Computed values

RPBE//r2SCAN+rVV10 predicts that the etch step *Ga + *OH + HCl(g) + H2O(g) → *Ga-Cl + H2O(g) + H2O(g) (HCl turning OH into H2O, with H2O as the proton's relay) on hydroxylated beta-phase Ga2O3(010) carrying 5.8 on-top OH and 5.8 bridging OH per nm² (1.37 nm² surface cell) (remark: not checked against measurements; a better way to the gas may need less) has a ΔE_des for removal of both gas-phase products of 0.89 eV.
PW6B95-D3(BJ)//ωB97X-D3(BJ) predicts that the post-reaction complex of the gas-phase protolysis RuO(OH)2F2 + H2O → RuO(OH)3F + HF (in the singlet electronic state) (remark: not checked against measurements) has a relative enthalpy at 298 K (vs. separated reactants) of -50.1 kJ mol⁻¹.
r2SCAN with a full core hole gives an O atom (neighbours Ga at 1.83 Å (which has 4 O), Ga at 1.96 Å (6 O), In at 2.16 Å (6 O)) in a-In-Ga-O (cation ratio In:Ga = 2:1) (melt-quench model no. 2, without defects, 1 eV smearing, energy calibration from the experimental ZnO peak position) (remark: such values missed their lab check; a learned potential made the glass) an O K-edge XANES onset energy at σ = 0.25 Mb of 532.51 eV, a centre of gravity of the oxygen K-edge X-ray absorption spectrum over 528–548 eV of 538.52 eV, a location of the 1st of 3 maxima in the O K-edge absorption cross-section of 534.9 eV, an O K-edge XAS peak position (peak 2 of 3) of 539.2 eV and an energy of the 3rd of 3 peaks in the O K-edge XAS spectrum of 541.2 eV.
DFT (PBEsol) gives Ag (Fm-3m) (in tension along [111], other stresses relaxed) (remark: not checked against measurements; in r2SCAN an instability sets in before the peak) a critical engineering strain ε_c at peak tensile stress of 22.5 %.
HSE06 on r2SCAN geometries gives H_i at the In core of the Lomer edge dislocation in cubic InP (F-43m) (Burgers vector 1/2⟨110⟩, line along ⟨110⟩, glide plane (001), core structure: 5/7 ring, one defect per 16.7 Å of line) (remark: the same calculation in r2SCAN missed its lab check in Si; includes the potential of a charged line, which depends on the cell; the crystal between the cell's cores is strongly sheared) a segregation energy to the dislocation with E_F at VBM + 0.59 eV, sign chosen so that positive means attraction of 1.19 eV and a segregation energy to the dislocation with E_F at VBM + 0.91 eV, sign chosen so that positive means attraction of 1.19 eV.
BEEF-vdW on rev-vdW-DF2 geometries gives an ordered monolayer of the carboxylic acid C7H6O2 (R-COOH → RCOO* + ½ H2, R = phenyl) on clean Ta(110) (packing density 5.21 molecules/nm², 2 per supercell) (remark: this kind of calculation missed its lab check; such changes were mostly too negative; a carboxylate has bent over, and binds through its carbon too) a ΔWF upon coating of -1.18 eV.
r2SCAN meta-GGA predicts that the recoil ejection of AlF from the surface of fluorinated α-Al2O3(0001), with 15.3 bridging F per nm², then modified (O replaced by 2 F: 2.2 per nm²) (AlF launched as a whole along the outward normal, its Al having 4 bonds to surface F and lying 1.34 Å below the outermost atom, 1.37 nm² surface cell, T = 0 K) has a mean d_Al-F to the surface prior to the kick of 1.80 angstrom, an intragroup Al-F bond length before the kick of 1.64 angstrom, a total QTAIM charge of the group prior to recoil of 1.71 e, an initial Bader charge of the Al recoil atom of 2.54 e and an average QTAIM charge of the F atoms directly bonded to it before the impulse of -0.86 e.
ωB97X-D3(BJ) predicts that the ligand redistribution ReCl5(g) + Al(CH3)3(g) → Re(CH3)Cl4(g) + Al(CH3)2Cl(g) has a relative entropy of the step-2-of-2 transition state with respect to the separated reactants at 298 K and 1 bar, triplet pathway of -170.8 J/(mol K) and a ΔZPE‡ (triplet path, step 2 of 2, relative to separated reactants) of 7.8 kJ mol⁻¹.
rev-vdW-DF2 gives CH2 adsorbed on Ru(0001) precovered with 2.5 acac per nm² (1.59 nm² cell, acac: acetylacetonate) a net atoms-in-molecules (AIM) charge of the adsorbate of -0.49 e, a ΔWF on adsorption of -0.09 eV and an ω_max of the adsorbate (harmonic) of 2932 cm-1.
PBEsol ΔSCF on r2SCAN geometries predicts that an O atom (bonded to 4 Hf at 2.09 to 2.69 Å; 2.5 Å from the defect's centre; 4.3 Å into the monoclinic HfO2(010) from the electrode's outer plane) at interstitial F (1.9 Å into the monoclinic HfO2(010) from the electrode's outer plane) in a stack of monoclinic HfO2(010) between Pt(111) electrodes (remark: atoms' shifts narrowly missed their lab check; one small model of the interface; the oxide's binding energies are probably too high) has an O 1s BE (vs. E_F, calibrated to one measured line) of 530.33 eV.
r2SCAN+rVV10 predicts that the band of the bend of OH bonded to La (one mode per cell) at the reacting site before the step La-O-H* + Hf(NMe2)4 → La-O-Hf(NMe2)3* + HNMe2 (earlier: LaCp3 binds at O-H and loses Cp as CpH, then H2O replaces the grafted group's Cp with OH, releasing CpH (twice)) on hydroxylated α-cristobalite SiO2(101) (single silanols, 4.9 OH/nm²) (cell area 1.6 nm²) (remark: not checked against measurements; other bonds also changed, which the equation doesn't show; less sure, as it couples to atoms that were held) has an IR intensity per cell with the field normal to the surface of 7.4 km/mol.
r2SCAN meta-GGA predicts that an In atom (bonded to 5 O and 1 H; to 6 O without the defect; 2.15 Å from the defect) at an O vacancy holding one H (charge +1; as H on metal; the missing O was bonded to 3 In; nearest metals In at 2.0 Å, In at 2.3 Å, In at 2.4 Å, In at 3.1 Å and In at 3.2 Å) in a-In-Zn-O (cation ratio In:Zn = 2:1) (remark: such values missed their lab check, which had only other elements; a learned potential made the glass; the structure isn't a minimum in HSE06) has a ¹¹⁵In nuclear quadrupole coupling constant (C_Q) of -164 MHz and a quadrupolar asymmetry of 0.55.
rev-vdW-DF2 gives a 4-layer stack of BN in Ab Ca Ac Cb stacking (sites lettered from the bottom, anions in capitals) (remark: not checked against measurements; this method probably binds layers somewhat too strongly) an interlayer binding energy per interface of 21.11 meV/Å².
r2SCAN meta-GGA predicts that a •N≡Ga3 dangling bond with an added Cl, near the interface of Si3N4 on polar-face Al0.25Ga0.75N (in the Al0.25Ga0.75N, 1.0 Å away from interface 2 with Si3N4, nitrogen face (000-1)) (remark: one site in one model; the site was built around H, so may be tight; a lower structure may be missing; the passivant doesn't stay bonded at the defect; the defect moves or rebonds away from this site; not checked against measurements) has an E_bind of Cl (isolated-atom reference, positive = stable against loss of the atom), same charge -1 with and without the atom of -0.11 eV, an energy gain on capture of a neutral Cl atom from vacuum (Fermi level at the centre of the Al0.25Ga0.75N gap, positive if exothermic) of 0.14 eV and a BE w.r.t. free Cl atom (positive = bound, E_F at Al0.25Ga0.75N CB edge) of 1.59 eV.
PBEsol on r2SCAN geometries gives Cu(i) diffusion in hexagonal NTa (P-62m) (remark: not checked against measurements) a migration energy along [001] of 2.15 eV, a migration barrier in all three dimensions of 2.90 eV, an energy cost of the true interstitial over the most stable form, where it replaces a host atom on its site of 0.65 eV and a direct interstitial hopping barrier (no intermediate substitutional configuration) of 1.50 eV.
r2SCAN meta-GGA gives Ni interstitial at the P-core 90° Shockley partial dislocation in cubic GaP (F-43m) (Burgers vector 1/6⟨112⟩, line along ⟨110⟩, glide plane (111), core structure: glide set, with the double-period reconstruction, one defect per 15.4 Å of line) (remark: this method missed its lab check in Si; includes the potential of a charged line, which depends on the cell) a binding energy to the dislocation (positive = attractive) for a mid-gap Fermi level, charge state -2 at the core and 0 in the bulk of 1.45 eV.
r2SCAN ΔSCF on r2SCAN+rVV10 geometries predicts that a surface Ga atom (bonded to 3 N, and to Cl of the adsorbate; 0.2 Å below the adsorbate-free surface's top heavy atom; one of 2 alike) beside reacted SiHCl3 (split into Cl2HSi (on Ga and N) and Cl (on Ga)) on clean (10-10) surface of GaN (coverage = 1.01/nm2) (remark: its lab check passed, but had no case like this; its calibration, in a metal, may not carry over; other products may be lower) has a BE(Ga 2p3/2) relative to E_vac of the surface prior to adsorption (single-line experimental calibration) of 1122.02 eV.
r2SCAN-D4//ωB97X-D3(BJ) gives the gas-phase oxidative addition Cu(hfac) + SiH2Cl2 → Cu(SiH2Cl)(hfac)Cl (hfac: hexafluoroacetylacetonate) (remark: the same calculation in ωB97M-V missed its lab check on activation energies) an activation enthalpy ΔH‡ at 298 K for the triplet pathway from isolated reactants of 117.9 kJ mol⁻¹.
RPBE//rev-vdW-DF2 predicts that SiH3SiH2 adsorbed on an IrSi(011) slab (axes b < a < c), Si-terminated and precovered with 5.1 F per nm² (surface cell area 1.57 nm²) (remark: the same calculation in rev-vdW-DF2 missed its lab check on clean surfaces; a bond is so stretched that an adsorbate may be little more than its pieces) has an E_f (vs. SiH4(g), H2(g)) of -0.71 eV.
r2SCAN+rVV10 gives the Ti→Mn substitution at the coincident-site-lattice interface of C54 TiSi2(001) and two-layer graphene (one solute per 0.59 nm², 1:4 surface-cell ratio, relative rotation 0.1°, graphene under -2.8% and -3.4% strain, lattice constants a < b < c) (remark: not checked against measurements; an idealized interface, with no sites tried inside the graphene) a solute segregation energy to the energetically preferred site from a substitutional site in bulk TiSi2 (negative if bound) of -0.62 eV.
r2SCAN+rVV10 predicts that Br-adsorbed Si(111) (θ = 15.6 Br/nm², clean starting surface: 2×2 with adatoms and rest atoms) (1.53 nm² surface cell) (remark: a rebuilt layer, which a real surface needn't reach; this method missed its lab check on level shifts) has a vacuum level offset between the modified and unmodified surfaces (modified minus unmodified), referenced to the bulk-like region of the slab of 0.94 eV.
HSE06 hybrid DFT predicts that a Ti–La defect pair (Ti(Hf)–La(Zr)) in HfO4Zr (Pc) (polar orthorhombic phase, Hf and Zr in alternate (001) planes, charge -2, spin 1/2, about C1 symmetry, nucleus: Ti with 7 O at 1.92 to 2.48 Å, part of the defect and with the most spin) (remark: not checked against measurements) has an e²qQ/h of ⁴⁷Ti of -44.3 MHz and a η_EFG of 0.26.
r2SCAN+rVV10 predicts that initially bare α-MoO3(010), after adsorbing 10.8 HF per nm² (1.29 nm² cell) (remark: a rebuilt layer, which a real surface needn't reach; from a provisional projection; the slab may be too thin) has a mean ICOHP per H-O bond, added H with 1 O neighbors of -8.78 eV and an ICOBI_avg (H–O) for added H with 1 H–O bonds of 0.68.
BEEF-vdW on rescaled rev-vdW-DF2 geometries predicts that H in place of one Al atom 5.7 Å below the Al-terminated NiAl(100) surface (H sits at the side of the vacancy, whose formation is included) (remark: the same calculation in rev-vdW-DF2 missed its lab check on pure metals; the clean slab may be magnetic) has a substitution energy E_sub, H on Al site, μ_H = ½ μ(H2, gas), μ_Al = μ(bulk Al) of 2.79 eV.
HSE06 on r2SCAN geometries predicts that a Zn atom (bonded to 4 O; to 3 O without the defect; 2.90 Å from the defect) at interstitial H (charge -1; as H on metal; nearest metals In at 1.7 Å, Zn at 2.7 Å, Zn at 2.9 Å, Ga at 3.3 Å and Ga at 3.8 Å) in a-InGaZnO (In:Ga:Zn = 2:3:1) (remark: such values missed their lab check; a learned potential made the glass; usually not the lowest form at this charge; includes a lasting rearrangement of the glass) has a ⁶⁷Zn quadrupolar coupling constant C_Q of 32.2 MHz.
RPBE gives migration of the Ni(Ti)–V(Ti) pair in α-Ti (P63/mmc) (path: the lowest for long-range travel within one plane) (remark: a rival form or path lies close; the same calculation in PBEsol missed its lab check) a ΔP_min, lowest principal value of the transition-state elastic dipole tensor less the orientational average of the ground-state one (P > 0 for expansion) of 0.4 eV, a middle eigenvalue of ΔP = P_saddle − ⟨P_ground state⟩, with ⟨ ⟩ the average over orientations (positive for lattice expansion) of 1.2 eV and a largest principal value of the saddle-point elastic dipole tensor relative to the orientationally averaged ground-state dipole tensor (positive for lattice expansion) of 4.5 eV.
PBEsol (partly with r2SCAN force constants) + T-matrix and Boltzmann transport predicts that Al at an interstitial site in zincblende BP (q = +2, 1 unpaired spin, defect density 1e20 cm⁻³, RTA at 300 K without phonon-carrier scattering) (remark: the same calculation in r2SCAN missed its lab check on dopants that give free carriers; leaves out scattering by the defect's spin or reorientation; from a small supercell, whose images affect the defect strongly; sensitive to a small gap between the defect's levels) has a vibrational frequency below which modes carry 50% of the phonon heat flux of 3.4 THz and a phonon mean free path at 50% cumulative thermal conductivity of 1000 nm.
r2SCAN molecular dynamics gives one impact of a neutral 15 eV Ar atom on chlorinated monoclinic HfO2(-111) with 2.3 terminal and 6.9 bridging Cl per nm² (normal incidence, aimed at a point 0.1 Å from the middle of the widest gap between the top atoms, trajectory passing 0.14 Å from O 0.6 Å below the top and 1.89 Å from Hf 0.1 Å below the top, slab at 0 K) (remark: the total energy wasn't well conserved; one trajectory, not a mean) a final kinetic energy of the remaining atoms after 342 fs of 5.75 eV, a potential energy change at the end of the simulation (342 fs) of 5.97 eV and an energy lost to the surrounding solid (modeled as damping) by the end of the simulation at 342 fs of 2.00 eV.
r2SCAN meta-GGA predicts that B on C's site with added H near the interface of SiO2 on the polar faces of 4H-SiC (6.4 Å into the 4H-SiC from interface 1, the Si face, (0001), of 4H-SiC against SiO2) (remark: one site in one model; the passivant doesn't stay bonded at the defect; the same calculation in HSE06 missed its lab check) has an E(0/-2) − E_V in terms of the 4H-SiC valence band edge of 2.38 eV.
r2SCAN on HSE06 geometries gives Si on Ge's site next to a vacancy of O in rutile GeO2 (P42/mnm) (charge +1, spin 1/2, about C2v symmetry, nucleus: Ge with 6 O at 1.87 to 1.91 Å, 3.42 Å from the atom with the most spin, mean of 4 alike) (remark: this charge is never the stable one; the isotropic part lacks core polarization) a ⁷³Ge isotropic HF parameter a of -12.8 MHz and an anisotropic ⁷³Ge hyperfine coupling constant b (A∥ = a + 2b) of -0.29 MHz.
HSE06 ΔSCF on r2SCAN geometries gives an In atom (neighbours O at 2.01, 2.14, 2.15 and 2.28 Å; H at 1.75 Å; nearest metal Ga at 2.97 Å; 1.75 Å from the defect) at an O vacancy with one H 2.7 Å away (charge -1; as H on metal; the missing O was bonded to 4 In; the metals nearest to the vacant site are In at 1.9 Å, In at 2.3 Å, In at 2.6 Å, In at 2.7 Å and In at 2.8 Å) in a-InGaZnO (In:Ga:Zn = 3:1:1) (remark: not checked against measurements; a learned potential made the glass; it may ionize in a larger cell; metals trap two of the electrons, and in HSE06 such forms are almost never as stable as charge +1; without the cell's charged background, about 0.2 eV higher per unit of positive charge) a XPS chemical shift ΔE_b of the In 3d level relative to its mean in the defect-free film of -0.32 eV.
r2SCAN on r2SCAN+rVV10 geometries gives a Cl atom (bonded to 2 Zn of the surface) of reacted ZrCl4 (split into Cl3F2Zr (with F2 from the slab, on O and Zn) and Cl (on Zn)) on fluorinated wurtzite ZnO(10-10), with 11.9 F per nm² (coverage 0.75 per nm²) (remark: the surface is metastable, as it has a lower form; other products may be lower) a ground-state partial charge on Cl from Bader analysis of -0.57 e, a Bader atomic charge q(Cl) in the core-hole final state, hole charge counted of 0.07 e and an extra electrons in the adsorbate's Bader volumes with the core hole relative to the ground state (overestimate of charge transfer) of 0.29.